{"formula": "monoclinic Bi₂InS₄I", "sg": "C2/m, no. 12", "xc": "DFT (PBEsol)", "remark": "doubtful", "orientationally averaged effective hole mass (harmonic average) [mₑ]": 0.706}
{"formula": "Ir4SbAs3S4", "sg": "R3", "xc": "r2SCAN meta-GGA", "orientationally averaged effective hole mass (harmonic average) [mₑ]": 0.555, "ΔE_mix vs. P213 IrSbS and P213 IrAsS [meV per atom]": 26.58}
{"formula": "Sr3BeN2O", "sg": "P4/mmm", "xc": "DFT-LDA", "orientationally averaged effective hole mass (harmonic average) [mₑ]": 0.695}
{"formula": "WMoTe4", "sg": "Cmm2", "xc": "MS1", "orientationally averaged effective hole mass (harmonic average) [mₑ]": 0.697}
{"formula": "monoclinic SnTeO₅", "sg": "C2/c, no. 15", "xc": "r2SCAN meta-GGA", "remark": "doubtful", "orientationally averaged effective hole mass (harmonic average) [mₑ]": 3.107}
{"formula": "triclinic Rb₄Cd₄O₂Se₃S", "sg": "P1, no. 1", "xc": "DFT (PBEsol)", "orientationally averaged effective hole mass (harmonic average) [mₑ]": 0.578, "ΔE_mix vs. C2/m Rb₂Cd₂OSe₂ and C2/m Rb₂Cd₂OS₂ [meV per atom]": 1.485}
{"formula": "hexagonal Li₂Ba₂SbBi", "sg": "P6̄m2, no. 187", "xc": "r2SCAN+D4", "orientationally averaged effective hole mass (harmonic average) [mₑ]": 0.251}
{"formula": "CdAt2", "sg": "R-3m", "case": "sheet, 1 layer", "xc": "r2SCAN+D3(BJ)", "orientationally averaged effective hole mass (harmonic average) [mₑ]": 0.573}